Computed values

formula	symmetry	theory	remark	top optical phonon [cm⁻¹]
cubic intermetallic NbIr2Al	#225	vdW-DF3-opt1	without LO-TO splitting	266
trigonal SnCdTeO6	#149	SevenNet-l3i5 (machine-learned potential)	without LO-TO splitting	639
tetragonal InZn2PN4	#82	GGA-PBEsol	without LO-TO splitting	851
orthorhombic beryllium zinc selenide (BeZnSe2)	#31	GGA-PBEsol	without LO-TO splitting	539